Crystal & Case & Functional & Remark & Result \\
\hline
baddeleyite-type hafnium oxide & Al$_{Hf}$, net spin 2 μB at charge +1 and 1 μB at charge 0 & DFT-r2SCAN & the same atoms are lower as another defect; one charge would lose its carrier to a band; from an extrapolated curve; such values missed their lab check & lattice relaxation energy in charge state +1, starting from the relaxed structure of charge state 0 0.54 eV; Huang–Rhys factor in charge state +1, starting from the geometry of charge state 0 15 \\
beta-silicon nitride & (B$_{Si}$ + H$_{i}$) complex, net spin 0 μB at charge 0 and 1 μB at charge -1, in a metastable form at charge 0 & DD-r2SCAN & a lower electronic state was found; one charge is never the lowest (negative U); from an extrapolated curve; such values missed their lab check & lattice relaxation energy in charge state -1, starting from the relaxed structure of charge state 0 2.56 eV \\